Computed values

Q: What does rev-vdW-DF2 give for CH3CHCH2 on Al/Ru-terminated RuAl(110) (remark: this method missed its lab check on binding energies)?
A: The adsorption free energy in the harmonic approximation at 200 °C and 10 Pa is -0.09 eV, the adsorption free energy in the harmonic approximation at 300 °C and 10 Pa is 0.18 eV and the adsorption free energy in the harmonic approximation at 400 °C and 10 Pa is 0.44 eV.